{"formula": "rutile TiO₂", "sg": "P4₂/mnm, no. 136", "case": "(100) facet, 4.6 Å slab", "xc": "HSEsol", "electron affinity [eV]": 4.26, "experiment": "TiO2 (rutile, P42/mnm): electron affinity 3.9 eV (approximate)"}
{"formula": "AgCuBr2", "sg": "R3m", "case": "Hg substituting for Ag, 1 in 7", "xc": "DFT (PBE)", "calculated widest gap near the Fermi level [eV]": 0.981, "calculated gap between filled and empty levels [eV]": 0.000}